Compound, Symmetry, Case, Functional, Remark, Result
the reaction Al(CH3CH(CH2)CH3)2(Cp)* → Al(CH3CH(CH2)CH3)2* + (Cp)* on Al-terminated Al3Ta(110), -, -, harmonic transition-state theory on optB88-vdW//rev-vdW-DF2, "the same calculation in rev-vdW-DF2 missed its lab check on barriers; the barrier may be too low, as DFT didn't follow the whole path", "log10 of the forward rate constant in s⁻¹ (200 °C) 11.4; log10 of the forward rate constant in s⁻¹ (300 °C) 11.7; log10 of the forward rate constant in s⁻¹ (400 °C) 11.9; log10 of the backward rate constant in s⁻¹ (300 °C, per site at unit coverages) 4.6; log10 of the reaction probability per collision from the gas (300 °C) 0.0"
transition state of the gas-phase reaction Si(CH3)3(N(CH3)2) + cyclo[OSiH2OSiH2OSiH2] → Si(CH3)3(OSiH2OSiH2OSiH2N(CH3)2), -, singlet path; second reactant: a molecular model of a siloxane ring of three Si; surface modeled: silica, ωB97X-D3(BJ), -, Si-N distance (forming bond) 1.85 Å; Si-N Mayer bond order (forming bond) 0.78
copper, Fm-3m, "B_i center, in equilibrium with B2H6 and H2 at 1 bar each, compound phases excluded", r2SCAN+rVV10 on rescaled r2SCAN geometries, the same calculation in r2SCAN missed its lab check on heats of solution, log10 of the solubility in B atoms per host atom (100 °C) -16.5; log10 of the solubility in B atoms per host atom (400 °C) -6.9; log10 of the solubility in B atoms per host atom (800 °C) -2.3
bare Mo(110), -, "surface Mo atom (bonded to 10 Mo, and to Cl and Ta of the adsorbate; 0.1 Å above the adsorbate-free surface's top heavy atom; one of 2 alike) beside the adsorbed product of the step TaCl5 → TaCl4* + Cl*, coverage 0.89 per nm²", r2SCAN on r2SCAN+rVV10 geometries, the product may have lower forms, "Bader charge of Mo (ground state) 0.20 e; Bader charge of Mo (with the core hole, counting its charge) -0.24 e; range of the initial-state Mo 3d5/2 shifts over the like atoms (highest less lowest) 0.05 eV"